Computed values

r2SCAN+rVV10 predicts that a substitutional Mo impurity at the Cd site in ordered Mg₀.₇₅Cd₀.₂₅Te (space group P4̄3m) (ordered phase of the alloy) has a r_min(Mo–Te), charge state q = +1 of 2.73 Å, a displacement of Mo from the lattice site in charge state +1 of 0.14 Å, a r_min(Mo–Te), charge state q = -1 of 2.86 Å and a displacement of Mo from the lattice site in charge state -1 of 0.02 Å.
r2SCAN+rVV10 predicts that a free-standing Hf₀.₅Zr₀.₅O₂ slab (parent phase: polar orthorhombic Pca21, orientation: (100), cation layers: 6) (c as polar axis, alternating Hf and Zr planes, 1×2 cell, no passivation, 2 Y for Hf with 1 O vacancy per cell of 51 Å², dopants in the sub-surface cation layer at the face lower in vacuum level before doping) (remark: not checked against measurements; the doped film is only metastable) has an average change in bond vectors upon doping, cation layer 1 counted from the side whose vacuum level is higher before doping of 0.01 Å, an average change in bond vectors upon doping, cation layer 2 counted from the side whose vacuum level is higher before doping of 0.01 Å, an average change in bond vectors upon doping, cation layer 3 counted from the side whose vacuum level is higher before doping of 0.03 Å, an average change in bond vectors upon doping, cation layer 4 counted from the side whose vacuum level is higher before doping of 0.11 Å, an average change in bond vectors upon doping, cation layer 5 counted from the side whose vacuum level is higher before doping of 0.34 Å and an average change in bond vectors upon doping, cation layer 6 counted from the side whose vacuum level is higher before doping of 0.43 Å.